Computed values

GdFe2 (space group F-43m) | r2SCAN meta-GGA | net magnetic moment μ 1.3 μB/atom; vs observed: GdFe2 (C15, Fd-3m): saturation moment per atom 1.12 μB
BiHAt2 (space group P63/mmc) | rVV10 | calculated minimum vertical band gap 0.859 eV